- amorphous Si2N2O with 1.7 NH2, 3.4 OH and 3.4 NH per nm², etch step (*NH)2(*O)SiF + HF(g) → (*NH)2SiF2 + *OH (HF breaking the Si-O back bond, with a neighbouring group of the surface as the proton's relay), at the Si that starts bonded to F at 1.59, O at 1.64, N at 1.69 and N at 1.71 Å, whose 1.64 Å bond breaks, 1.18 nm² cell: transition-state theory on HSE06-D3(BJ)//r2SCAN+rVV10 (remark: r2SCAN+rVV10 missed its lab check on barriers; its edge-sharing tetrahedra may be unusually reactive; one patch of a glass that a learned potential made; one site of one small amorphous model; the surface is metastable, as it has a lower form) log10 of the forward rate per vacant site (s⁻¹) from the gas at a reactant partial pressure of 1 Torr and 250 °C -6.1, log10 of the forward rate per vacant site (s⁻¹) from the gas at a reactant partial pressure of 1 Torr and 600 °C -2.3, log10 of the rate constant in s⁻¹ for reaction from the adsorbed state at 25 °C -17.9, log10 of the rate constant in s⁻¹ for reaction from the adsorbed state at 250 °C -4.3, log10 of the rate constant in s⁻¹ for reaction from the adsorbed state at 600 °C 2.9
- neutral Os atom interacting with a neutral Tl atom in vacuum, lowest electronic state found, head-on collision, vs. center-of-mass energy: scalar-relativistic MP2 (remark: not checked against measurements; lacks spin-orbit coupling, which matters here; less sure, as one determinant describes the pair poorly) classical turning point at 1 eV 2.112 angstrom, classical turning point at 3 eV 1.991 angstrom, classical turning point at 10 eV 1.807 angstrom, classical turning point at 30 eV 1.573 angstrom
- C-type Y2O3, Sc-for-Y substitution (Sc_Y), 6-fold O-coordinated Y site, mean distance 2.28 Å, total magnetic moment 1 μB for q = +1 and 0 μB for q = 0: HISS (remark: such values missed their lab check) accepting-mode phonon energy ħΩ for charge state +1, along the +1/0 configuration coordinate 33 meV, energy released on relaxing charge state 0 from the equilibrium geometry of charge state +1 to its own 1.52 eV, Huang–Rhys factor on the q = 0 potential energy surface, starting from the q = +1 structure 37, accepting-mode phonon energy ħΩ for charge state 0, along the +1/0 configuration coordinate 38 meV, PL FWHM (0 K, electron capture, initial charge +1) 0.59 eV
- amorphous indium-zinc oxide (1:2 In:Zn), Zn atom (bonded to 4 O; to 5 O without the defect; 2.68 Å from the defect) at an O vacancy holding one H (charge +1; as H on metal; the missing O was bonded to 3 In and 2 Zn; nearest metals Zn at 1.9 Å, In at 2.1 Å, In at 2.5 Å, In at 2.7 Å and Zn at 2.7 Å): LAK on r2SCAN geometries (remark: such values missed their lab check; a learned potential made the glass) C_Q(⁶⁷Zn) 10.1 MHz
- β-Si3N4(0001) with 6.0 NH2/nm² and 6.0 NH/nm², band of the rock of NH2 bonded to Si (4 modes per cell) at the reacting site after the step Mo(CO)6 → Mo(CO)5* + CO, cell area 1.5 nm²: r2SCAN+rVV10 (remark: such values missed their lab check in r2SCAN+rVV10; the product may have lower forms) minimum harmonic wavenumber among the band's modes 854 cm-1, harmonic frequency ω of the band's highest-frequency mode 895 cm-1
- MgZnSe2 (space group P-4m2), Ir on Mg's site, an ordered alloy: DD-RSH-CAM minimum stable charge state -1 e
- amorphous oxide with a metal composition of In:Ga:Zn = 1:4:1, O atom (bonded to 2 In, 1 Ga and 1 Zn; to 1 In, 1 Ga and 1 Zn without the defect; 2.68 Å from the defect) at an O vacancy holding two H (charge +2; as one H on metal and a hydroxyl; the missing O was bonded to 1 In, 1 Ga and 2 Zn; nearest metals Zn at 1.9 Å, Zn at 2.0 Å, Ga at 2.2 Å, In at 2.4 Å and Ga at 3.5 Å): r2SCAN (remark: such values missed their lab check; a learned potential made the glass; the structure isn't a minimum in HSE06; the sign means little, as η is near 1) C_Q (e²qQ/h) of ¹⁷O 3.88 MHz, electric field gradient asymmetry parameter 0.90
- bare (101) surface of anatase TiO2, C atom (bonded to 3 H and Si; one of 2 alike) of intact adsorbed SiMe2(NMe2)2, θ = 0.86 nm⁻²: PBEsol ΔSCF on r2SCAN+rVV10 geometries (remark: its lab check passed, but had no case like this) BE(C 1s) relative to E_vac of the surface prior to adsorption (single-line experimental calibration) 289.82 eV
- free-standing SnO2 in the rutile structure (P42/mnm, (110) slab, thickness = 4 cation layers), 2×1 in-plane cell, uptake of 4 HF per face per 43 Å²: r2SCAN+rVV10 (remark: not checked against measurements) surface formation energy (mean of both faces, relative to the crystal and free HF at 0 K) -0.67 J m⁻², total energy referenced to the bulk P42/mnm rutile phase and isolated HF molecules (T = 0 K) -223.7 meV per cation, average adsorption energy E_ads per HF molecule, referenced to the clean slab (negative if favourable) -1.464 eV
- fluorinated monoclinic HfO2(-111), with 18.3 F per nm², O atom (bonded to C) of intact adsorbed CoCp(CO)2, coverage 0.76 per nm²: r2SCAN ΔSCF on r2SCAN+rVV10 geometries (remark: not checked against measurements; the surface is metastable, as it has a lower form; a bond of the surface opens) core-level O 1s binding-energy shift (relative to O bonded to C in gaseous CoCp(CO)2) 0.38 eV, initial-state part of the O 1s shift (relative to O bonded to C in gaseous CoCp(CO)2) 1.16 eV, final-state (screening) part of the O 1s shift (relative to O bonded to C in gaseous CoCp(CO)2) -0.78 eV
- SiO2(101) (α-cristobalite, 4.9 single silanols/nm²), band of the antisymmetric C-H stretch of CH3 bonded to O (2 modes per cell) at the reacting site after the step O-HfCl3* + MeOH → O-HfCl2(OMe)* + HCl (earlier: HfCl4 binds at O-H and loses Cl as HCl), cell area 1.6 nm²: PBEsol (remark: the product may have lower forms) mean bond distance of the stretching bonds 1.105 angstrom
- wurtzite GaN (space group P6_3mc, hexagonal), Nb-for-Ga substitution (Nb_Ga), charge 0, spin 1, about C3v symmetry, nucleus: N with 3 Ga at 1.93 Å and 1 Nb at 2.16 Å, 2.16 Å from the atom with the most spin: HSE06 isotropic hyperfine parameter A_iso of ¹⁴N -3.22 MHz, dipolar hyperfine coupling T of ¹⁴N (A∥ = A_iso + 2T) -0.70 MHz, CQ(¹⁴N) -1.02 MHz, asymmetry parameter η 0.00, Voronoi spin population of the atom 0.072 electrons, integrated s spin density inside the atomic PAW sphere -0.002 electrons
- elementary step BH2OCH(CH2N(CH3)2)(CH3)* → BH2* + dmap* over Ni(111), dmap: 1-dimethylamino-2-propoxide: rev-vdW-DF2 (remark: this method missed its lab check; a lower, chelated state may have been missed) barrier height from the adsorbed reactant to the transition state 1.08 eV
- Si(100)-2×1 with the dangling bond of every dimer atom saturated by one F, etch step (*Si)2(*SiF)SnF + F2(g) → (*Si)2SnF2 + *SiF2 (F2 breaking the Sn-Si dimer bond; Sn in place of the reacting Si atom), 1.18 nm² surface cell: HSE06-D3(BJ)//r2SCAN+rVV10 (remark: not checked against measurements) energy change on forming the product from the separated reactants -7.32 eV
- (111) surface of TiN with a full NH overlayer where the next nitrogen layer would lie, Ti atom (in C6H18N3Ti; bonded to 3 N, and to 3 N of the surface) of the adsorbed product of the step N-Ti(NEtMe)3* + NH3 → N-Ti(NH2)(NEtMe)2* + HNEtMe (earlier: Ti(NEtMe)4 binds at N-H and loses NEtMe as HNEtMe), θ = 1.08 nm⁻²: RPBE ΔSCF on r2SCAN+rVV10 geometries (remark: its lab check passed, but had no case like this; an idealized termination; the product may have lower forms; less sure for a transition metal in a compound) Ti 2p3/2 BE shift from the substrate signal 0.91 eV
- surface reaction CNH* → CN* + H* over IrSi(011), Si-terminated, axes b < a < c, with a preadsorbed Si density of 15.3 per nm², surface cell area 1.57 nm²: RPBE//rev-vdW-DF2 (remark: the surface itself rearranges; an adsorbed state may be short-lived; the barrier may be far too high, as the path may not begin at the reactant's lowest pose; the layer is metastable) barrier height from the adsorbed reactant to the transition state 0.73 eV
- pristine (111) facet of Rh, ordered monolayer of the thiol C11H24S (R-SH → RS* + ½ H2, R = undecyl), areal density 4.6 nm⁻², 2-molecule supercell: rev-vdW-DF2 number of tail bonds in the gauche conformation 0 per cell, average number of bonds formed with the substrate 2.5 per molecule, mean bonding distance between sulfur in the molecule and rhodium in the surface 2.40 angstrom
- gas-phase ligand exchange MoH2(EtCp)2 + AlH3 → MoH3(EtCp) + AlH2(EtCp): ωB97M-V//ωB97X-D3(BJ) (remark: not checked against measurements) enthalpy of the singlet transition state for step 2 of 2 relative to the separated reactants at 298 K 20.7 kJ/mol
- bare Cu(111), N atom (bonded to 2 C and Sb, and to Cu of the surface; one of 2 alike) of intact adsorbed Sb(NMe2)3, coverage 1.14 per nm²: RPBE ΔSCF on r2SCAN+rVV10 geometries (remark: not checked against measurements) core-level N 1s binding-energy shift (relative to N bonded to 2 C and Sb in gaseous Sb(NMe2)3, after adding the adsorbate-free surface's work function) -1.13 eV
- pristine tungsten (110) substrate, O atom (in C4O4W; bonded to C, and to 3 W of the surface) of the adsorbed product of the step W(CO)5* → W(CO)4* + CO* (earlier: W(CO)6 dissociates at its bond to CO), θ = 0.88 nm⁻²: RPBE ΔSCF on r2SCAN+rVV10 geometries (remark: its lab check passed, but had no case like this; the product may have lower forms) O 1s binding energy (referenced to the Fermi level, calibrated to one measured line) 531.78 eV
- pristine (110) facet of Ta, ordered monolayer of the carboxylic acid C5H10O2 (R-COOH → RCOO* + ½ H2, R = butyl), areal density 5.21 nm⁻², 2-molecule supercell: optB88-vdW on rev-vdW-DF2 geometries (remark: this kind of calculation missed its lab check; such changes were mostly too negative; noisy by about 0.05 eV; a carboxylate has bent over, and binds through its carbon too) ΔWF upon coating -1.24 eV
- Si-Si bond cleavage in SiF3-SiH2PH2 by HF2⁻ in aqueous solution (P-doped Si cluster model), associative pathway, 3 additional explicit waters, etchant concentration 1 mol/L: ωB97M-V/SMD//B3LYP-D4 (remark: this method missed its lab check) ΔG‡ component at 25 °C from the electronic energy in vacuum 83.4 kJ/mol, continuum solvation contribution to ΔG‡ at 25 °C -34.1 kJ/mol, ΔZPE term of the free-energy barrier ΔG‡ at 25 °C 0.1 kJ/mol, thermal contribution to the activation enthalpy (excluding zero-point energy) at 25 °C -4.0 kJ/mol, −TΔ‡S (25 °C) 9.4 kJ/mol
- V_O in a-In-Ga-Zn-O (In:Ga:Zn = 2:3:1), 32 sites able to capture electrons sampled, EF − E_CBM = 0: DD-PBE0 (remark: a learned potential made the glass; not checked against measurements) percentage of sites with q = +2 as the lowest-energy charge state 19 %
- gaseous ZrCl, name: zirconium monochloride: binary-encounter-Bethe (BEB) theory on Hartree-Fock orbitals with an ωB97M-V threshold (remark: not checked against measurements; a ground state's spin is unsure) Maxwellian EII rate coefficient at kT_e = 2 eV 2.1e-15 m³/s, Maxwellian EII rate coefficient at kT_e = 3 eV 9e-15 m³/s, Maxwellian EII rate coefficient at kT_e = 5 eV 3.4e-14 m³/s, Maxwellian EII rate coefficient at kT_e = 10 eV 1.1e-13 m³/s